Task: estimate the r²SCAN+rVV10 result for the monoclinic polymorph of HfO2 (space group P21/c) (clamped to the polar phase's (101) plane at -1% biaxial strain, in its own lowest orientation) (remark: the monoclinic phase is strongly distorted).
Answer: average QTAIM atomic charge of Hf 2.73 e and average QTAIM atomic charge of O -1.37 e